{"formula": "ZnC4N2S4O8F12", "sg": "P21/c", "xc": "r²SCAN+rVV10 shifted to the HSE06 gap", "refractive index at long wavelengths": 1.57, "electronic permittivity": 2.47, "refractive index at 589 nm": 1.58, "birefringence at long wavelengths": 0.049, "birefringence at 589 nm": 0.050, "Abbe number": 69}
{"formula": "Co6MnHf2", "sg": "Fmmm", "xc": "DFT-r2SCAN", "mean Bader basin volume (Hf) [Å³]": 13.3, "mean Bader basin volume (Mn) [Å³]": 12.3, "mean Bader basin volume (Co) [Å³]": 13.3}
{"formula": "Co4Ni3YO12", "sg": "Im-3", "xc": "r²SCAN+U", "mean Bader charge (Y) [e]": 2.26, "mean Bader charge (Ni) [e]": 1.47, "mean Bader charge (Co) [e]": 1.56, "mean Bader charge (O) [e]": -1.08}
{"formula": "Cs3Sc3ZrTe8", "sg": "R-3m", "xc": "r²SCAN+rVV10", "electrons per atom (filled shells, Cs 5p)": 6.0, "band centre from the valence band top (filled shells, Cs 5p) [eV]": -9.31, "electrons per atom (filled shells, Sc 3d)": 1.7, "electrons per atom (filled shells, Zr 4d)": 2.7, "electrons per atom (filled shells, Te 5s)": 1.8, "band centre from the valence band top (filled shells, Te 5s) [eV]": -10.74}